According to r2SCAN on r2SCAN+rVV10 geometries, a C atom (in CH2O2; bonded to H and 2 O, and to C of the surface) of reacted HCOOH (turned into C2H5O2 (with CH3 from the slab, on Si)) on α-cristobalite SiO2(101) with 2.4 OSiMe3 and 2.4 OH per nm² (coverage 0.61 per nm²) (remark: one of several forms of this termination; other products may be lower) has a Bader charge of C (ground state) of 1.04 e, a Bader charge of C (with the core hole, counting its charge) of -0.05 e and an adsorbate's gain of Bader electrons with the core hole (which overstates the charge transfer) of 0.64.

At the r2SCAN+rVV10 + harmonic transition-state theory on rescaled r2SCAN geometries and vibrations level, helium hopping between interstitial positions in Al<sub>3</sub>Sc (No. 221) (He partial pressure 1 bar, ideal dilute solution model, compounds not considered) (remark: not checked against measurements) shows a log10 of the permeability in atoms/(m s) (100 °C) of -38.8, a log10 of the permeability in atoms/(m s) (400 °C) of -14.1 and a log10 of the permeability in atoms/(m s) (800 °C) of -2.7.

At the r2SCAN+rVV10 level, a top Zr atom (originally bonded to 6 O) carrying 1 Me2amd (the surface has 1 H on its O atoms; Me2amd = N,N'-dimethylacetamidinate) on bare m-ZrO<sub>2</sub>(-111) surface (cell area 1.33 nm²) shows a Bader charge of the Zr atom of 2.70 e, a total Bader charge of the ligands of -0.61 e, an outward displacement of the Zr atom of 0.08 Å, a length of the Zr atom's shortest bond to the surface of 2.11 Å and a number of the Zr atom's remaining bonds to the surface of 6.

According to r2SCAN+rVV10, one CO2 molecule in hydrogenated amorphous SiCN with 39 atomic percent hydrogen (simulated as Si<sub>36</sub>N<sub>22</sub>C<sub>28</sub>H<sub>54</sub>) (at the top of the barrier in one periodic cell's bottleneck, closest contact 2.02 Å between C of the gas and H of the glass, opening centred 1.9 Å from the nearest atom of the undisturbed structure) (remark: the glass is a bond-switching model; for the intact gas, which may also react with the glass) has a harmonic wavenumber of the guest with the glass held still (7th highest mode) of 150 cm-1 and a harmonic wavenumber of the guest with the glass held still (8th highest mode) of 110 cm-1.

According to B3LYP-D4/C-PCM, the TS2 structure on the Ti–O cleavage pathway of TiF<sub>3</sub>-OTi(OH)<sub>3</sub> (a molecular model of TiO<sub>2</sub>) reacting with H<sub>3</sub>PO<sub>4</sub> in water (3 further explicit waters, etchant at 1 mol/L, a path on which the metal first binds the new group; at this point: H transfer) has a Ti-O distance (bond to the leaving group) of 2.010 Å and a magnitude of the imaginary frequency of 942 cm-1.

According to r2SCAN meta-GGA, an O atom (bonded to 1 In and 2 Ga; 3.26 Å from the defect) at an O vacancy (charge +2; the missing O was bonded to 1 In, 1 Ga and 1 Zn; nearest metals Zn at 2.0 Å, In at 2.3 Å, Ga at 2.9 Å, Zn at 3.2 Å and Ga at 3.3 Å) in low-density a-InGaZnO<sub>4</sub> (ρ = 4.75 g/cm³) (remark: such values missed their lab check; a learned potential made the glass) has a quadrupole coupling C_Q of ¹⁷O of 5.70 MHz and a field-gradient asymmetry η of 0.39.

According to r2SCAN meta-GGA, Al-for-Ni substitution at the Σ5 (310)[001] symmetric tilt grain boundary in NiAl of CsCl type (substituting on the most open Ni site, one antisite atom per 0.78 nm²) (remark: not checked against measurements) has a segregation energy from a substitutional site in bulk NiAl (negative if bound) of -0.70 eV.

At the DFT (PBEsol) level, wurtzite Ga0.75Sc0.25N with O on 6.25% of the anion sites and compensating vacancies on 2.08% of the cation sites (stress-free, one quasi-random Ga35Sc12N45O3 cell, uniform polarization reversal through the layered hexagonal structure) (remark: not checked against measurements) shows a switching barrier of 225.1 meV per formula unit and an energy of the reversed state relative to the start, with the dopants left in place of 9.8 meV per formula unit.

At the RPBE-D3//r2SCAN+rVV10 level, AlMe3 adsorbed on bare anatase TiO2(001) (coverage 0.78 per nm², intact) (remark: not checked against measurements; the real surface's reconstruction is left out; counts from the monomer, though the vapour can be largely dimers; at best metastable, as a reacted form is lower in r2SCAN+rVV10; a bond of the surface opens) shows an adsorption energy (negative if bound) of -2.13 eV.

At the r2SCAN+rVV10 level, atomic H adsorbed on β-Si3N4(0001) with 6.0 F and 6.0 NH per nm² (coverage 0.67 per nm²) shows a net Bader charge on the adsorbate of 0.02 e, a vacuum level shift on adsorption of 0.00 eV and a magnitude of the adsorbate's Hirshfeld spin moment of 0.84 μB.

According to detailed balance with unit sticking on r2SCAN+rVV10//rev-vdW-DF2, SiI3N(C(CH3)(NCH(CH3)2))(CH(CH3)2) adsorbed on Co/Si-terminated CoSi2(110) (remark: the same calculation in rev-vdW-DF2 missed its lab check on binding energies; a lower, chelated state may have been missed) has a log10 of the desorption rate constant in s⁻¹ (200 °C) of 9.4, a log10 of the desorption rate constant in s⁻¹ (300 °C) of 11.0 and a log10 of the desorption rate constant in s⁻¹ (400 °C) of 12.1.

At the DFT (PBEsol) level, polar orthorhombic (Pca21) Hf<sub>0.5</sub>Zr<sub>0.5</sub>O<sub>2</sub> with Ti on 6.25% of the cation sites ((001) film, -3% epitaxial strain, one Hf<sub>15</sub>Zr<sub>15</sub>Ti<sub>2</sub>O<sub>64</sub> SQS supercell) (remark: not checked against measurements) shows a mean static permittivity (at fixed strain) of 23.4, a static permittivity normal to the film (at fixed strain) of 24.8, a mean optical permittivity of 5.50, a static permittivity along the long axis a (at fixed strain) of 20.7, a static permittivity along b (at fixed strain) of 24.8 and a static permittivity along the polar axis c (at fixed strain) of 24.8.

According to r2SCAN-D4//ωB97X-D3(BJ), the formation of PtH(CH<sub>3</sub>O)(CH<sub>3</sub>)<sub>2</sub> from Pt(CH<sub>3</sub>)<sub>2</sub> and CH<sub>3</sub>OH by gas-phase oxidative addition (remark: the same calculation in ωB97M-V missed its lab check on transition metals' reaction enthalpies) has a reaction enthalpy at 298 K of -24.5 kJ/mol.

At the r2SCAN-D4//ωB97X-D3(BJ) level, the gas-phase ion-pair formation e⁻ + SnCl2(OiPr) → SnCl(OiPr)⁺ + Cl⁻ + e⁻ (remark: not checked against measurements) shows a thermochemical threshold energy at 0 K of 7.32 eV.

According to r2SCAN with a full core hole, an O atom (neighbours Zn at 1.91 Å (which has 4 O), Zn at 1.91 Å (4 O), Zn at 1.94 Å (4 O), Zn at 2.05 Å (5 O)) in amorphous In-Zn-O with In:Zn = 1:3 (quenched sample no. 4, free of defects, convolved with a 1 eV broadening function, energies calibrated on the observed peak of ZnO) (remark: such values missed their lab check; a learned potential made the glass) has an onset of the O K-edge absorption (where the cross-section reaches 0.25 Mb) of 532.49 eV, a centroid of the O K-edge absorption (over 528 to 548 eV) of 538.79 eV, a peak energy of the O K-edge absorption (1st of 3 peaks) of 534.7 eV, a peak energy of the O K-edge absorption (2nd of 3 peaks) of 536.6 eV and a peak energy of the O K-edge absorption (3rd of 3 peaks) of 543.1 eV.

According to r2SCAN on r2SCAN+rVV10 geometries, an unsupported (100) nanosheet comprising 6 cationic layers of m-HfO<sub>2</sub> (P21/c) (2 HCl adsorbed on each surface per 27 Å² cell) (remark: not checked against measurements) has a surface energy (mean of both faces, relative to the crystal and free HCl at 0 K) of -0.12 J/m2, an energy relative to the bulk monoclinic (P21/c) phase and free HCl at 0 K of -35.1 meV per cation and an energy change from the bare film (per HCl taken up, negative if favorable) of -1.773 eV.

At the r2SCAN meta-GGA level, an In atom (bonded to 5 O; 2.52 Å from the defect) at interstitial H (charge -1; as a hydroxyl; nearest metals In at 2.5 Å, Zn at 2.6 Å, Ga at 2.6 Å, In at 2.6 Å and In at 3.0 Å) in amorphous In-Ga-Zn-O (In:Ga:Zn = 2:1:1) (remark: not checked against measurements; a learned potential made the glass; it may ionize in a larger cell; metals trap two of the electrons, and in HSE06 such forms are almost never as stable as charge +1; includes a lasting rearrangement of the glass; without the cell's charged background, about 0.2 eV higher per unit of positive charge; with the core hole its sign may differ) shows an initial-state In 1s binding-energy shift (relative to its element's mean in the defect-free film) of 0.09 eV and an initial-state In 1s binding-energy shift (relative to the same atom without the defect) of -0.20 eV.

At the r2SCAN+rVV10 level, lithium- and boron-codoped wurtzite ZnO, with 16.7% and 16.7% of cation sites occupied, respectively (zero stress, one Zn<sub>32</sub>Li<sub>8</sub>B<sub>8</sub>O<sub>48</sub> special quasirandom structure (SQS)) (remark: this method missed its lab check) shows an optical permittivity perpendicular to c of 3.64 and an optical permittivity along c of 3.74.

At the HSE06+rVV10 on r2SCAN+rVV10 geometries level, one Bi adatom on free-standing monolayer 1H-MoS<sub>2</sub> with one Mo replaced by Nb (landing site, 81 atoms in the sheet supercell) shows a highest filled level relative to the vacuum (on the atom's side) of -5.82 eV and a lowest empty level relative to the vacuum (on the atom's side) of -4.29 eV.

At the LAK on r2SCAN geometries level, an In atom (neighbours O at 2.07, 2.08, 2.11 and 2.12 Å; nearest metal Zn at 2.91 Å; 4.34 Å from the defect) at an O vacancy holding one H (charge 0; as H on metal; the missing O was bonded to 1 In, 1 Ga and 2 Zn; nearest metals In at 2.0 Å, In at 2.0 Å, Zn at 2.1 Å, Ga at 2.6 Å and Zn at 3.3 Å) in amorphous In-Ga-Zn-O (In:Ga:Zn = 1:1:2) (remark: not checked against measurements; a learned potential made the glass; it may ionize in a larger cell; the isotropic part lacks core polarization; this form is never the stable one in HSE06) shows an isotropic ¹¹⁵In hyperfine coupling of 130 MHz, a principal ¹¹⁵In hyperfine value (smallest in size) of 129 MHz, a principal ¹¹⁵In hyperfine value (middle in size) of 129 MHz and a principal ¹¹⁵In hyperfine value (largest in size) of 132 MHz.

According to r2SCAN ΔSCF, a nearest-neighbor O<sub>i</sub>–As<sub>Ge</sub> pair in Ge-I (at the measured lattice, charge +1, atom: As with 4 Ge at 2.44 to 2.50 Å and 1 O at 2.85 Å, part of the defect) (remark: such values missed their lab check; one k-point can split like atoms by about 0.3 eV) has a core-level As 3d binding-energy shift (relative to As on Ge's site at charge +1) of -0.15 eV, an initial-state part of the As 3d shift (relative to As on Ge's site at charge +1) of -0.16 eV and a final-state (screening) part of the As 3d shift (relative to As on Ge's site at charge +1) of 0.01 eV.

According to ωB97M(2)//PBE0-D3(BJ), the gas-phase reaction YPhCl2 → YCl2 + Ph (remark: not checked against measurements) has a bond dissociation enthalpy at 298 K of 333.7 kJ/mol.

According to r2SCAN+rVV10//rev-vdW-DF2, the elementary step *SiCl<sub>3</sub>N(C(CH<sub>3</sub>)(NCH(CH<sub>3</sub>)<sub>2</sub>))(CH(CH<sub>3</sub>)<sub>2</sub>) → *SiCl<sub>2</sub>N(C(CH<sub>3</sub>)(NCH(CH<sub>3</sub>)<sub>2</sub>))(CH(CH<sub>3</sub>)<sub>2</sub>) + *Cl on the Ni/Si termination of NiSi(111) (remark: the same calculation in rev-vdW-DF2 missed its lab check) has an energy of the transition state relative to the gas-phase reactant of -0.65 eV.

According to HSE06 hybrid DFT, a nearest-neighbor V<sub>Zn</sub>–Ga<sub>Zn</sub> pair in wurtzite OZn (No. 186) (charge +1, spin 1, about Cs symmetry, nucleus: O with 4 Zn at 1.96 to 1.98 Å, 3.02 Å from the atom with the most spin, mean of 2 alike) has a principal ¹⁷O hyperfine value (smallest in size) of 0.84 MHz, a principal ¹⁷O hyperfine value (middle in size) of 0.88 MHz, a principal ¹⁷O hyperfine value (largest in size) of -7.29 MHz and a core-polarization part of the isotropic ¹⁷O hyperfine coupling of 2.24 MHz.

According to LAK on r2SCAN geometries, crystalline germanium (Fd-3m) with 3.4×10²⁰ cm⁻³ of bismuth impurities occupying 0.781% of the lattice sites (neutral dopants on a regular lattice, r2SCAN cell of the dopant-free crystal, SOC off, L valley used for the CBM) (remark: not checked against measurements) has a number of free electrons per dopant of 1.

According to DD-r2SCAN, the V<sub>C</sub> defect in 4H-CSi (No. 186) (k configuration on the C sublattice, M(q = 0) = 0 μ_B, M(q = -1) = 1 μ_B) (remark: a lower electronic state was found; one charge is never the lowest (negative U); the carrier changes its orbital on the way; such barriers missed their lab check, and real ones can be far lower) has a Marcus capture barrier (electron capture at charge 0) of 0.00 eV and a Marcus capture barrier (hole capture at charge -1) of 1.75 eV.

At the r2SCAN-D4//ωB97X-D3(BJ) level, the gas-phase dissociative ionization e⁻ + Si(CH2Ph)(OMe)3 → Si(OMe)3 + CH2Ph⁺ + 2 e⁻ (remark: not checked against measurements) shows a thermochemical threshold energy at 0 K of 10.60 eV.

At the HSE06 hybrid DFT level, a Si dangling bond (backed by two Si and one Ge, a model of the Pb1 centre) near the interface of SiO<sub>2</sub> on Si<sub>0.75</sub>Ge<sub>0.25</sub>(001) coherently strained to Si (1.0 Å into the Si0.75Ge0.25 from interface 1, total charge +1, reaction: Si-H + H on an anion → bare Si + H2) (remark: one path at one site in one model; the H2 is bound to the site; the reactants have a lower arrangement; this method missed its lab check) shows an energy of the initial state relative to the neutral dangling bond alone, H2 in the gas and a hole at the valence edge of Si0.75Ge0.25 of 0.11 eV.

At the PBEsol on rescaled r2SCAN geometries level, a free-standing (10-10) slab, 1.12 nm thick, of Pd<sub>2</sub>Si (No. 189) (14 atomic planes, both surfaces ending in Pd 0.34 Å above the adjacent Si plane as cut) (remark: not checked against measurements) shows an excess energy over the bulk crystal (0 K) of 0.267 eV/atom and an excess energy per nominal surface area (0 K) of 1.72 J/m².

According to LAK on r2SCAN geometries, an In atom (neighbours O at 2.05, 2.13, 2.13, 2.13 and 2.20 Å; nearest metal In at 3.24 Å; 4.84 Å from the defect) at an O vacancy (charge +1; the missing O was bonded to 3 In and 1 Zn; nearest metals In at 1.8 Å, In at 2.2 Å, Zn at 2.2 Å, In at 2.8 Å and In at 3.6 Å) in amorphous In-Zn-O with In:Zn = 2:1 (remark: not checked against measurements; a learned potential made the glass; it may ionize in a larger cell; the isotropic part lacks core polarization; this form is never the stable one in HSE06) has an isotropic ¹¹⁵In hyperfine coupling of 84.0 MHz, a principal ¹¹⁵In hyperfine value (smallest in size) of 81.0 MHz, a principal ¹¹⁵In hyperfine value (middle in size) of 82.0 MHz and a principal ¹¹⁵In hyperfine value (largest in size) of 89.0 MHz.

According to B2GP-PLYP-D3(BJ)//ωB97X-D3(BJ), the gas-phase ion-pair formation e⁻ + Nb(NMe2)2 → Nb(NMe2)⁺ + NMe2⁻ + e⁻ (remark: not checked against measurements) has a thermochemical threshold energy at 0 K of 9.18 eV.

At the r2SCAN-D4//ωB97X-D3(BJ) level, the gas-phase ligand exchange Si(CH3)3(N(CH3)2) + Zn(C2H5)2 → Si(CH2CH3)(CH3)3 + Zn(N(CH3)2)(C2H5) (remark: not checked against measurements) shows an activation enthalpy at 298 K (from separated reactants, singlet path) of 117.9 kJ/mol.